formula, case, method, remark, result
Ga in place of one Ni atom 1.4 Å below the Al-terminated NiAl(100) surface, -, RPBE on rescaled rev-vdW-DF2 geometries, "the same calculation in rev-vdW-DF2 missed its lab check on pure metals; run without spin, though it may be magnetic; metastable, as the impurity lies over 1 eV lower away from the site; reference state: run without spin, though it may be magnetic", energy of segregation from the corresponding site 4.3 Å deep to this site (negative if favorable) -0.16 eV
Si-doped wurtzite Al₀.₇₅Sc₀.₂₅N with Si on 6.25% of cation sites and charge-compensating vacancies on 2.08% of cation sites, "(0001) film under +3% biaxial strain, one quasirandom Al₃₂Sc₁₂Si₃N₄₈ supercell, lowest of the unconstrained polarization-reversal paths found, 48 f.u. reversed", HSE06 on r²SCAN+rVV10 geometries, not checked against measurements, polarization switching barrier 47.8 meV per formula unit
one C atom on suspended monolayer hexagonal BN with a tetravacancy of one B and its three bonded neighbours, TS geometry for crossing the membrane, HSE06-D3(BJ) on r²SCAN+rVV10 geometries, "bonds of the sheet break open; the top is no saddle, but the path's highest minimum", total spin magnetic moment 2 μ_B; calculated gap between the highest occupied and lowest unoccupied states at Γ for a sheet supercell of 68 atoms 2.86 eV
adsorbate-free Co(0001), "band of the symmetric Co-Cl stretch of Cl bonded to three Co (mixed with the motion of the slab's own bonds; one mode per cell) at the reacting site after the step MoO2Cl2 → MoO2Cl* + Cl*, supercell cross-section 0.8 nm²", r²SCAN+rVV10, not checked against measurements; the product may have lower forms, per-cell infrared absorption intensity for light polarized normal to the surface 0.4 km/mol